Computed values

We ran r2SCAN on As3 Sc7 in P6₃mc and found that its average Bader charge of Sc is 0.93 e and its average Bader charge of As is -2.17 e.
We ran r2SCAN on Au1 Ba1 Sr4 in C2/c and found that its density ρ is 3.71 g/cm^3.
We ran r2SCAN on Pt1 Sn4 Sr2 Zn3 in P4̄m2 and found that its intensity reflection coefficient at 450 nm is 55 %, its intensity reflection coefficient at 550 nm is 56 %, its intensity reflection coefficient at 633 nm is 49 % and its intensity reflection coefficient at 650 nm is 47 %.
When HfZr3 in P63/mmc is calculated with r2SCAN, the heat of formation is 0.01 eV atom⁻¹.
We ran r2SCAN+U on Ba1 F8 Np2 in C2/m and found that its distance to the convex hull is 33 meV per atom and its density ρ is 7.32 g/cm^3.
We ran r2SCAN+rVV10 on Y8GeTe4S3 in R-3m and found that its shear modulus G is 47.8 GPa, its elastic modulus (E) is 119 GPa, its ν is 0.24, its density ρ is 5.68 g/cm^3, its bulk modulus is 77.3 GPa and its universal elastic anisotropy index is 1.0.
When Al8 Fe1 Ir2 in Immm is calculated with r2SCAN, the electric field gradient (EFG) V_zz at iron nuclei is -3.44 ×10²¹ V/m² and the Fe quadrupolar asymmetry parameter η_Q is 0.13.
We ran r2SCAN on Al3 C3 Hf2 Ta4 in C2/c and found that its number of 5d electrons per hafnium atom in filled states is 3.0, its occupied Hf 5d band centre relative to E_F is -3.07 eV, its number of 5d electrons per tantalum atom in filled states is 3.9, its occupied Ta 5d band centre relative to E_F is -3.35 eV, its number of 3p electrons per aluminum atom in filled states is 2.3 and its occupied Al 3p band centre relative to E_F is -3.18 eV.
We ran r2SCAN+rVV10 on Ag1 Cl6 Cs2 Gd1 in Fm3̄m and found that its electron density-of-states effective mass is 27 m0, its effective density of states at the conduction band edge at 300 K is 3.5e+21 per cm³, its splitting between the lowest CB and the next like-spin CB is 0.06 eV, its ΔE from CBM to opposite-spin CBM is 1.05 eV, its hole effective mass m_h* is 1.1 m0 and its m_dh* is 5.9 m0.
When Ba1 Cd1 Cl1 Sb1 in P4/nmm is calculated with r2SCAN+rVV10, the in-plane electron effective mass m*_ab is 0.13 m0 and the electron effective mass along c is 1.9 m0.
When NASICON Ti₂(PO₄)₃ is calculated with r2SCAN, the electronic DOS at the Fermi energy is 0.43 per eV per atom.
When Al1 C1 Cr1 V1 in P6̄m2 is calculated with r2SCAN (remark: metallic, and in good metals electrons carry most of the heat), the B/G is 1.23, the longitudinal wave speed c_L is 8.33 km/s, the S-wave velocity V_S is 5.20 km/s, the mean sound speed is 5.73 km/s, the θ_D is 754 K and the glass limit of κ_lat is 2.0 W/(m K).
When Cs2 F6 Nd1 Rb1 in P2₁/c is calculated with r2SCAN, the effective hole mass parallel to b is 7.9 m0, the hole effective mass along a is 8.0 m0 and the effective mass of holes along c* is 16 m0.
When tavorite-type Fe(SO4)(OH) in C2/c is calculated with r2SCAN+U, the electric field gradient (EFG) V_zz at sulfur nuclei is 1.00 ×10²¹ V/m², the S quadrupolar asymmetry parameter η_Q is 0.98, the S quadrupolar coupling magnitude is 1.67 MHz and the highest S NQR frequency is 0.961 MHz.
When Mn2GaAl in Pmmm is calculated with r2SCAN, the average interband ε₂ between 800 and 2500 nm is 34.
We ran r2SCAN+rVV10 on TlReOBr4 in C2/m and found that its number of 6s electrons per thallium atom in filled states is 1.9, its occupied Tl 6s band centre relative to E_F is -4.42 eV, its number of 6p electrons per thallium atom in filled states is 0.7, its occupied Tl 6p band centre relative to E_F is -3.47 eV, its number of 5d electrons per rhenium atom in filled states is 4.8 and its occupied Re 5d band centre relative to E_F is -4.32 eV.
When Ni2 O7 S1 in Pmn2₁ is calculated with r2SCAN+U, the B/G is 2.43, the longitudinal wave speed c_L is 5.94 km/s, the S-wave velocity V_S is 3.06 km/s, the mean sound speed is 3.43 km/s, the θ_D is 468 K and the glass limit of κ_lat is 1.4 W/(m K).
We ran r2SCAN on Al8 Mn4 Th1 in I4/mmm and found that its Mn quadrupolar coupling magnitude is 22.9 MHz and its highest Mn NQR frequency is 6.44 MHz.
When C12H10N2S6 in P-1 is calculated with r2SCAN+rVV10, the average Bader volume per C atom is 9.8 Å³, the average Bader volume per H atom is 6.7 Å³, the average Bader volume per N atom is 22.5 Å³ and the average Bader volume per S atom is 24.3 Å³.
When Al5 Ni3 Y2 in Cmc2₁ is calculated with r2SCAN, the real part of the dielectric function at 633 nm is 0.34 and the imaginary permittivity ε″ at 633 nm is 19.
When Al3 Ga3 La2 in P6̄m2 is calculated with r2SCAN, the average Bader charge of La is 1.32 e, the average Bader charge of Ga is -0.93 e and the average Bader charge of Al is 0.05 e.
We ran r2SCAN+U on Dy1 Mo1 O6 Sr2 in P2₁/c and found that its Mo quadrupolar coupling magnitude is 5.11 MHz and its highest Mo NQR frequency is 1.51 MHz.
We ran r2SCAN+rVV10 shifted to the HSE06 gap on Rb2LaNdS4 in P2/m (remark: 4f levels left out) and found that its direct-transition absorption onset at α = 1 × 10⁴ cm⁻¹ is 3.56 eV, its theoretical onset–gap separation (E_onset − E_gap) is 0.28 eV, its direct-transition absorption onset at α = 10 × 10⁴ cm⁻¹ is 3.73 eV, its direct absorption coefficient at 589 nm is 0.00 per μm and its ideal solar conversion efficiency of a 0.5 micron thick PV cell without phonon-assisted absorption is 1.1 %.
We ran r2SCAN on Cr2MnRu in P4mm and found that its number of 3d electrons per chromium atom in filled states is 5.0, its occupied Cr 3d band centre relative to E_F is -2.58 eV, its number of 3d electrons per manganese atom in filled states is 5.5, its occupied Mn 3d band centre relative to E_F is -3.02 eV, its number of 4d electrons per ruthenium atom in filled states is 7.4 and its occupied Ru 4d band centre relative to E_F is -2.80 eV.
When F8 K1 Tl2 in C2/m is calculated with r2SCAN, the V/N is 14.0 Å³/atom.
We ran r2SCAN on Cu2 La2 Pt1 in C2/m and found that its plasma energy is 2.90 eV, its Fermi velocity v_F (rms) is 3.52 ×10⁵ m/s, its ρλ is 22.3 ×10⁻¹⁶ Ω m², its smallest principal plasma frequency is 2.61 eV, its largest intraband plasma frequency is 3.28 eV and its resistivity × MFP along the best axis is 17.8 ×10⁻¹⁶ Ω m².
We ran r2SCAN on Al3 Sc3 Zr2 in Immm and found that its average Bader volume per Sc atom is 13.1 Å³, its average Bader volume per Zr atom is 21.7 Å³ and its average Bader volume per Al atom is 26.8 Å³.
We ran r2SCAN on Ca4Pd2Ag5 in P2/m and found that its electric field gradient (EFG) V_zz at palladium nuclei is 11.0 ×10²¹ V/m², its Pd quadrupolar asymmetry parameter η_Q is 0.22, its Pd quadrupolar coupling magnitude is 176 MHz and its highest Pd NQR frequency is 52.2 MHz.
We ran r2SCAN+rVV10 on Ga3 I4 Rb1 in Cmmm and found that its number of 4p electrons per rubidium atom in filled states is 6.0, its rubidium 4p band centre (filled states only, valence band top at zero) is -10.65 eV, its number of 4s electrons per gallium atom in filled states is 2.0, its gallium 4s band centre (filled states only, valence band top at zero) is -3.73 eV, its number of 4p electrons per gallium atom in filled states is 1.0 and its number of 5p electrons per iodine atom in filled states is 5.3.
When C₁₈H₂₆K₂N₂O₄S₄ in P1̄ is calculated with r2SCAN+rVV10, the NN O–H separation is 0.97 Å, the NN C–H separation is 1.08 Å, the NN C–N separation is 1.36 Å, the closest C–C contact distance is 1.39 Å, the NN C–S separation is 1.71 Å and the NN K–O separation is 2.68 Å.
When O6 Sc1 Sr2 V1 in Fm3̄m is calculated with r2SCAN, the distance to the convex hull is 66 meV per atom, the E_coh is 6.18 eV atom⁻¹ and the density ρ is 4.99 g/cm^3.
When Fe4 Ir1 Zr1 in F4̄3m is calculated with r2SCAN, the unscreened Drude plasma frequency ħω_p is 3.28 eV, the first (lowest) plasmon energy is 10.03 eV, the LSPR quality factor −ε′/ε″ (λ = 633 nm) is 0.15, the absorptance averaged over the solar spectrum in the opaque limit is 40 %, the visible light transmission (VLT) through a 10 nm film is 19 % and the average interband ε₂ between 800 and 2500 nm is 45.